First-principles data

- Na(110) on top of Ca-terminated CaTiO3(010): r2SCAN+rVV10 with HSE06 band edges Schottky barrier to the conduction band 0.38 eV
- chalcopyrite ZnSnSb2(100) on top of zinc-blende AlSb(100), coincidence cell 2: HSE06 (remark: not checked against measurements) valence-band offset (ZnSnSb2 minus AlSb) 0.49 eV, conduction-band offset (ZnSnSb2 minus AlSb) -0.70 eV